Simulation summary

LiCNS (space group R3m, #160); DFT (r2SCAN); directionally averaged hole effective mass (harmonic mean) 1.399 m_0
AgAlSiS4 (space group I-4, #82); DFT (PBEsol); directionally averaged hole effective mass (harmonic mean) 1.334 m_0; G_H 19.76 GPa; Young's modulus (Voigt–Reuss–Hill average) 51.35 GPa; c11 62.39 GPa; c12 22.69 GPa
K2CdSiTe4 (space group I-42m, #121); WC (remark: doubtful); directionally averaged hole effective mass (harmonic mean) 0.640 m_0
Mg3HgSe4 (space group P-43m, #215); DFT (r2SCAN); directionally averaged hole effective mass (harmonic mean) 0.427 m_0
MgZrTiO5 (space group Cmc21, #36); mBEEF (remark: doubtful); directionally averaged hole effective mass (harmonic mean) 1.253 m_0
Ba2ScNaO4 (space group P4/mmm); r2SCAN+D3(BJ)-ATM; directionally averaged hole effective mass (harmonic mean) 0.910 m_0
AgRhS2 (space group P-3m1, #164); r2SCAN+D3(BJ)-ATM; directionally averaged hole effective mass (harmonic mean) 0.375 m_0
Ag2ZnGeTe4 (space group I-4, #82); DFT (r2SCAN); directionally averaged hole effective mass (harmonic mean) 0.129 m_0